NaTaSe2 (P63/mmc), carriers: electrons by full matrix elements in PBEsol, on HSE06's bands => electron mobility μe (full matrix elements) 160 cm²/Vs
AlMg2O6Ta (#146) by r²SCAN+rVV10 => density ρ 5.78 g/cc, cohesive energy of the solid 6.45 eV atom⁻¹